First-principles data

At the r2SCAN+rVV10 level, tetragonal rubidium calcium arsenide RbCaAs (P4/nmm, No. 129) shows a density of 3.23 g/cm³, an energy above competing phases of -90 meV/atom and a cohesive energy of 3.08 eV/atom.
According to r²SCAN, monoclinic rubidium iron oxide Rb4Fe2O3 (C2/m, No. 12) has a density of 3.78 g/cm³, an energy above competing phases of 127 meV/atom and a cohesive energy of 3.41 eV/atom.
According to r2SCAN+rVV10, Pb2PtI6 (P21/c) has a density of 6.90 g/cm³, an energy above competing phases of 53 meV/atom and a cohesive energy of 2.83 eV/atom.
According to GGA-PBE, hexagonal titanium molybdenum boride Ti2MoB6 (P6/mmm, No. 191) has a density of 5.50 g/cm³, an energy above competing phases of 38 meV/atom, a cohesive energy of 6.86 eV/atom and a states at Fermi level of 0.25 per eV per atom.
At the r²SCAN level, tetragonal Y-Mg-Ru compound Y2Mg2Ru (I4/mmm, No. 139) shows a density of 4.56 g/cm³, an energy above competing phases of -8 meV/atom, a cohesive energy of 3.84 eV/atom and a states at Fermi level of 0.47 per eV per atom.
According to GGA-PBE, tetragonal Mn-Ir-Pt compound Mn2IrPt (I4/mmm, No. 139) has a density of 14.79 g/cm³, a cohesive energy of 5.52 eV/atom and a states at Fermi level of 0.81 per eV per atom.
According to r²SCAN, MnGe2 (I4/mcm) has a density of 7.29 g/cm³, a cohesive energy of 3.59 eV/atom and a states at Fermi level of 0.455 per eV per atom.
According to r²SCAN, Ba2BiF (Pnma) has a density of 5.87 g/cm³, an energy above competing phases of 81 meV/atom and a cohesive energy of 4.05 eV/atom.
At the r²SCAN level, orthorhombic Gd-Co-Cu-Cd compound Gd6CoCuCd (Immm, No. 71) shows a density of 8.12 g/cm³, an energy above competing phases of 8 meV/atom, a cohesive energy of 3.89 eV/atom and a states at Fermi level of 0.68 per eV per atom.
According to r2SCAN+U, Cs5Na4Ce3F18 (P21) has a density of 4.36 g/cm³ and an energy above competing phases of 29 meV/atom.
At the r2SCAN+rVV10 level, PbFCl-type CaBrF shows a density of 3.89 g/cm³, an energy above competing phases of -42 meV/atom and a cohesive energy of 4.86 eV/atom.
According to vdW-DF3-opt2, LiLaO (P4/nmm) has a density of 5.17 g/cm³ and a states at Fermi level of 0.327 per eV per atom.